The O self-interstitial (O_i) in Fe23 O25 [P-1] was studied in r²SCAN+U, where its single-atom oxygen binding energy in the host equals 0.45 eV, its relaxation volume Ω_rel of an interstitial oxygen atom equals 23.7 Å³ and its abs(ΔV) for one added O atom equals 23.69 Å³.

Within DFT (r2SCAN), Ga1 V8 [C2/m] is found to have a density ρ of 6.46 g/cc, a ΔE vs. competing phases of 40 meV/atom, an atomisation energy per atom of 4.56 eV/atom and a density of states at the Fermi level of 1.01 per eV per atom.

Within DFT (r2SCAN), Ho6 P5(131) [C2/m] (remark: on (131), with the saddle 0.14 eV below the gas) is found to have a r2SCAN activation energy for NH3 dissociation from the gas phase of 0.00 eV.

Within HSEsol, Cd2 Mg2 Se3 Te1 [C2] is found to have an atomic volume of 28.4 Å³/atom.